First-principles data

SrZn2P2 (P-3m1), (0001) surface; r2SCAN meta-GGA; surface energy: 0.6 J/m²
tetragonal ZnCd3Te4(102) surface (I-42m, #121); the study of adsorption in HSE06 (starting from r²SCAN+rVV10's structures); adsorption energy of O by HSE06: 2.10 eV; adsorption energy of S by HSE06: 0.79 eV; adsorption energy of O less that of S by HSE06: 1.31 eV
tetragonal SiAs4Se8 (P-4, #81); r²SCAN+rVV10; formation energy: -0.2 eV per atom
hexagonal BiZnCs(0001) surface (P-6m2, #187); RPBE; surface energy: 0.2 J/m²
trigonal Ir2RuSi2(10-12) surface (P-3m1, #164); the study of adsorption in HSE06+D4 (starting from r²SCAN's structures); adsorption energy of H by HSE06+D4: -0.82 eV
orthorhombic Pd5Mn (Cmmm, #65); r2SCAN meta-GGA; shear modulus: 62 GPa; Young's modulus: 166 GPa
Mg2InSbN4 (Pmn21), O on N's site; the study of a defect (r²SCAN, against HSE06's band edges); defect's formation energy in mid-gap, under the growth that favours it: 0.64 eV
tetragonal Ni3Pr2P4 (P-4m2, #115); r2SCAN meta-GGA (remark: 4f moments left out); magnetic moment: 0.0 μB per atom
cubic TmDy6S8 (Fm-3m, #225); r2SCAN meta-GGA; formation energy: -2.4 eV per atom
rhombohedral Fe2MgCu3O8(01-12) surface (R-3m, #166); r²SCAN+U+rVV10; surface energy: 1.5 J/m²
tetragonal GaAu5Ag (P4/mmm, #123); r2SCAN meta-GGA; bulk modulus: 128 GPa
Sr11CaV24O72 (Pm); r2SCAN meta-GGA; formation energy: -2.8 eV per atom